DFT results

Compound & System & Theory & Remark & Result \\
\hline
adsorbed Cl atom on Si-terminated tetragonal MoSi2(112) in the presence of preadsorbed O (9.7 atoms nm⁻²) & slab cell with a surface area of 1.24 nm² & rev-vdW-DF2 & the surface itself rearranges; the layer rearranges into a lower form than its reference; the layer has a lower arrangement that the search missed; the search may have missed a lower arrangement of the layer; may include a further rebuilding of the surface & minimum bond length from adsorbed-species chlorine to surface silicon 2.07 Å \\
ClF3 on bare CoSi2(111) terminated by a Si-Co-Si trilayer & coverage 0.91 per nm², reacted: split into Cl (on Si) and 3 × F (on Si), 3 Cl-F bonds opened & r2SCAN+rVV10 & distant slab atoms move, so it may depend on the cell's size & min. d(Cl–Si), adsorbate Cl to surface Si 2.06 Å; min. d(F–Si), adsorbate F to surface Si 1.60 Å \\
atomic Cl adsorbed on bare Si0.5Ge0.5(100), with buckled dimers (p(2×2)) & adsorbate density 0.82 nm^-2 & r2SCAN+rVV10 & one random arrangement of the alloy & min. d(Cl–Si), adsorbate Cl to surface Si 2.08 Å \\
atomic Cl adsorbed on Si(100)-(2×1), with one Br on each dimer atom & coverage 0.85 per nm² & r2SCAN+rVV10 & - & min. d(Cl–Si), adsorbate Cl to surface Si 2.14 Å \\
Si-precovered (15.4 adatoms/nm²) mixed Co/Si termination of CoSi(100) with one Cl adatom added & slab cell with a surface area of 1.17 nm² & rev-vdW-DF2 & the surface itself rearranges; the layer rearranges into a higher form than its reference, and a lower one may exist & minimum bond length from adsorbed-species chlorine to surface silicon 2.09 Å \\
AlMe2Cl adsorbed on bare 4H-SiC(11-20) & molecular adsorption, coverage 0.93 nm⁻² & r2SCAN+rVV10 & - & min. d(Cl–Si), adsorbate Cl to surface Si 2.31 Å; min. d(C–Si), adsorbate C to surface Si 1.95 Å; min. d(Al–C), adsorbate Al to surface C 1.93 Å; largest Δr(Al–C) upon adsorption 0.322 Å; largest Δr(Al–Cl) upon adsorption 0.120 Å; largest Δr(C–H) upon adsorption 0.011 Å \\
atomic Cl adsorbed on Ru(0001) precovered with 15.7 Si per nm² & 1.02 nm² cell & rev-vdW-DF2 & the layer is metastable & minimum bond length from adsorbed-species chlorine to surface silicon 2.10 Å \\
ClF3 on bare NiSi(010), Miller indices referred to the Pnma cell with b as the short axis & coverage 0.89 per nm², reacted: split into Cl (on Si) and 3 × F (on Si), 3 Cl-F bonds opened & r2SCAN+rVV10 & the thin slab distorts; the surface is metastable, as it has a lower form & min. d(Cl–Si), adsorbate Cl to surface Si 2.06 Å; min. d(F–Si), adsorbate F to surface Si 1.60 Å \\